[BEEF-vdW] cubic TaCs2Br6 in Fm-3m, cubic (remark: without LO-TO splitting): top zone-centre optical mode = 194 cm-1
[LDA] monoclinic BiSeBr in P21/m, monoclinic: V/N = 29.6 A^3/atom
[WC] monoclinic ordered W0.6Mo0.4N in Cm, monoclinic: calculated energy band gap = 0.00 eV
[r2SCAN+SOC] tetragonal GaRuMn2 in P4/mmm, tetragonal, constrained to the Mn2FeGa lattice: magnetic moment per atom = 1.73 μB/atom [experimental value: GaRuMn2 (C1b, F-43m): saturation moment per atom = 0.1 μB (cubic film)]